Simulation summary

Within transition-state theory on optB88-vdW//r²SCAN+rVV10, the reaction [C4H10O3Si]H* + MoO2Cl2 → [C4H10O3Si]MoO2Cl* + HCl at a full inhibitor layer of butyltrihydroxysilane (bound by Si(nBu)(OH)3 + NH2* → SiC4H11O3* + NH3; 3.4 per nm²) on a-Si3N4 with 4.3 NH2/nm² and 4.3 NH/nm² (1.16 nm² slab cell, gas phase at 10 Pa) (remark: not checked against measurements; an unconfirmed saddle; its edge-sharing tetrahedra may be unusually reactive; one patch of a glass that a learned potential made; the separated products may be too high; the slab has a lower form; with estimated vibrations) is found to have a log10 of the net rate per site in s⁻¹ at 250 °C, for this reaction in the absence of competing ones of -0.7, a log10 of the net rate per site in s⁻¹ at 400 °C, for this reaction in the absence of competing ones of -0.8 and a log10 of the net rate per site in s⁻¹ at 550 °C, for this reaction in the absence of competing ones of -0.7.

Within transition-state theory on ωB97M-V//r²SCAN+rVV10, the reaction O-H* + HfCp(NMe2)3 → O-Hf(C5H5)(NMe2)2* + HNMe2 (HfCp(NMe2)3 = (cyclopentadienyl)tris(dimethylamido)hafnium) at a full inhibitor layer of butanoic acid (bound by nPrCOOH + OH* → C4H7O2* + H2O; 5.0 per nm²), less one molecule per cell, on OH-terminated amorphous HfO2 (6.7 OH nm⁻²) (1.19 nm² slab cell, gas phase at 10 Pa) (remark: not checked against measurements; a surface atom is drawn up, over an unknown barrier; an unconfirmed saddle; one patch of a glass that a learned potential made; with estimated vibrations) is found to have a log10 of the net rate per site in s⁻¹ at 150 °C, for this reaction in the absence of competing ones of -14.3, a log10 of the net rate per site in s⁻¹ at 250 °C, for this reaction in the absence of competing ones of -12.5 and a log10 of the net rate per site in s⁻¹ at 350 °C, for this reaction in the absence of competing ones of -11.2.